{"formula": "SiO₂/4H-SiC(11̄00) interface with one nearby Si atom replaced by C", "case": "0.3 Å into 4H-SiC from interface 2, site bonded to 3 C + 1 O", "xc": "HSE06", "remark": "one site in one model; one charge is only metastable; this method missed its lab check", "vertical level above valence band of 4H-SiC (charge -2 to -1) [eV]": 2.55, "relaxation energy after the vertical transition (charge -2 to -1) [eV]": 0.94, "mass-weighted displacement ΔQ between the charge states (-1/-2) [amu^½ Å]": 1.7}